| Crystal | Symmetry | System | Theory | Remark | Result | expt. |
|---|---|---|---|---|---|---|
| hexagonal Pd₂Si(101̄0) slab | - | 5.6 Å film | GGA-PBEsol | - | E_vac − EF 4.79 eV | Pd2Si (P-62m): work function = 5.1 eV |
| Cd₅S₄Te(112̄0) slab | R3m | 8.4 Å film | GGA-PBEsol | - | surface formation energy 0.32 J m-2 | - |
| Zn5S4Se | Imm2 | - | r²SCAN | - | CBM effective mass 0.18 m_0 | - |
| WGeSi | P4/mmm | (110) surface, 4.6 Å film | GGA-PBE | - | E_vac − EF 4.63 eV | - |
| w-InN(101̄0) slab | - | 9.3 Å film | PW91 | doubtful: it includes the strain energy of another functional's geometry | surface formation energy 1.23 J m-2 | - |
| SnPbSSe(112̄0) slab | R3m | 6.3 Å film | LDA | doubtful: it includes the strain energy of another functional's geometry | surface formation energy 0.64 J m-2 | - |
| Cd2HgS2Se | P3m1 | neutral Hg-on-Se antisite, under +1.6% of biaxial strain in the (0001) plane (on the ordered crystal's own axes), 24-atom cell, from the pure elements | MACE-MPA-0 (machine-learned potential) | - | formation enthalpy 1.81 eV | - |
| Cu | - | (0001) film, about 13 Å thick, with Ir for the outermost Cu | GGA-PBE | - | E_vac − EF 5.71 eV | - |